First-principles data

Crystal, Symmetry, Case, Theory, Remark, Formation energy [eV]
TaSi3C4, Amm2, "neutral Li interstitial, 32-atom cell, from the pure elements", DFT-r2SCAN, -, 1.1
In3Ga2AlAs6, Pm, "neutral In vacancy (site 1 of 3), 24-atom cell, from the pure elements", DFT-r2SCAN, doubtful, 3.5
orthorhombic Hf₂AlSi₂, Immm, "neutral Si vacancy (V_Si), 30-atom simulation cell, with respect to the elemental phases", TM, doubtful: it includes the strain energy of another functional's geometry, 1.9
trigonal In₂AlAs₃, P-3m1, "neutral As vacancy (V_As) (next to 6 In), 24-atom simulation cell, with respect to the elemental phases", DFT-r2SCAN, -, 0.3
trigonal PbBAsO₅, P3₁, "neutral O vacancy (V_O) (site 3 of 5), 24-atom simulation cell, with respect to the elemental phases", LAK, doubtful: it includes the strain energy of another functional's geometry, 1.8
monoclinic HfTi₃Ge₂Si₆, C2, "neutral Ge vacancy (V_Ge) (10-fold site), 36-atom simulation cell, with respect to the elemental phases", rev-vdW-DF2, doubtful: it includes the strain energy of another functional's geometry, 1.9
rhombohedral Sr₄Te₃, R-3m, "neutral interstitial Te (Teᵢ), in the strontium-rich limit, using a cell of 28 atoms", DFT (LDA), doubtful: it includes the strain energy of another functional's geometry, -0.6
cubic Ca₃Ni₄Si₄, I-43m, "neutral antisite Ni on the Si sublattice (Ni_Si), 33-atom simulation cell, with respect to the elemental phases", DFT-PBEsol, -, 1.9
MgZnS2, P-4m2, "neutral S vacancy, under +1.5% of biaxial strain in the (001) plane, 32-atom cell, from the pure elements", DFT-PBEsol, -, 3.9
monoclinic SnGeSe₂, Cm, "neutral interstitial Se (Seᵢ), 48-atom simulation cell, with respect to the elemental phases", DFT-PBEsol, -, 1.7
monoclinic ZrIr, P2₁/m, "neutral antisite Zr on the Ir sublattice (Zr_Ir) (14-fold site), in the iridium-rich limit, using a cell of 32 atoms", DFT-r2SCAN, -, 4.7
triclinic PbSnS₂, P-1, "neutral Pb vacancy (V_Pb), 32-atom simulation cell, with respect to the elemental phases", DFT (LDA), doubtful: it includes the strain energy of another functional's geometry, 1.6
MgYPt6, P4/mmm, "neutral Pt-on-Y antisite, 32-atom cell, from the pure elements", PET-OMat-S (machine-learned potential), -, 4.1
CaY3Si8, P-4m2, "neutral Y vacancy (site 2 of 2), 48-atom cell, from the pure elements", PET-MAD-S 1.6 (machine-learned potential), -, 2.9
Ga4N3P, Pmn21, "neutral Ga vacancy (site 3 of 3), 32-atom cell, from the pure elements", DFT-HSE06, doubtful: it includes the strain energy of another functional's geometry, 6.2
Ca3Mg2Cu2P4, P-3m1, "neutral Cu-on-P antisite (7-fold site), 33-atom cell, from the pure elements", DFT-PBEsol, -, 3.8
Mo3Se3I, R-3, "neutral Mo vacancy, 28-atom cell, from the pure elements", DFT-HSE06, doubtful: it includes the strain energy of another functional's geometry, 2.1
tetragonal Pt₅SnSb, P4/mmm, "neutral Sb vacancy (V_Sb), 28-atom simulation cell, with respect to the elemental phases", DFT-r2SCAN, -, 2.9
Sr2Au3Al4Sb, P-4m2, "neutral H interstitial, 30-atom cell, from the pure elements", MS1, doubtful: it includes the strain energy of another functional's geometry, 0.2
Ba2AlTe4, P21/m, "neutral Ba vacancy (8-fold site), 28-atom cell, from the pure elements", MS2, doubtful: it includes the strain energy of another functional's geometry, 5.6
tetragonal Ca₂Pd₂Cu₄P₅, I4/mmm, "neutral Pd vacancy (V_Pd), 26-atom simulation cell, with respect to the elemental phases", DFT-HSE06, doubtful: it includes the strain energy of another functional's geometry, 1.2
tetragonal MgRh₂PtB, P4/mmm, "neutral antisite Rh on the Mg sublattice (Rh_Mg), 30-atom simulation cell, with respect to the elemental phases", DFT-r2SCAN, -, 3.4
orthorhombic Zr₃Ge₂SiN₈, Imm2, "neutral Ge vacancy (V_Ge), 28-atom simulation cell, with respect to the elemental phases", DFT-PBEsol, "doubtful: the cell, or its vacuum, may be too small for this result", 3.1
tetragonal TaNi₉Sb₂, P4/mmm, "neutral Ni vacancy (V_Ni) (site 3 of 4), 48-atom simulation cell, with respect to the elemental phases", DFT-r2SCAN, -, 0.3
monoclinic Sr₂CaPbSe₄, P2/m, "neutral antisite Ca on the Pb sublattice (Ca_Pb), 32-atom simulation cell, with respect to the elemental phases", vdW-DF-cx, doubtful: it includes the strain energy of another functional's geometry, -3.1
cubic Ra₂CaSeO₆, Fm-3m, "neutral Ra vacancy (V_Ra), 40-atom simulation cell, with respect to the elemental phases", DFT-r2SCAN, -, 9.2
tetragonal Y₅SiSe₄, I4/m, "neutral Se vacancy (V_Se), 30-atom simulation cell, with respect to the elemental phases", DFT-HSE06, doubtful: it includes the strain energy of another functional's geometry, 4.4
TiTa3V8, P3m1, "neutral V vacancy (site 2 of 4), 36-atom cell, from the pure elements", DFT-HSE06, doubtful: it includes the strain energy of another functional's geometry, 2.4
orthorhombic Hg₃Zn₃S₄Se₂, Pmm2, "neutral antisite S on the Se sublattice (S_Se) (next to 4 Hg), 24-atom simulation cell, with respect to the elemental phases", DFT-r2SCAN, -, 0.0
CaZn3F8, Cm, "neutral F vacancy (site 4 of 8), 36-atom cell, from the pure elements", DFT-PBEsol, -, 5.2
Fe5Co3B4, Cm, "neutral Co vacancy (next to 4 B, 4 Co and 7 Fe), 36-atom cell, from the pure elements", DFT-r2SCAN, -, 1.9
Na3TeH, Pm-3m, "neutral H vacancy, 40-atom cell, from the pure elements", r²SCAN+rVV10, -, 1.3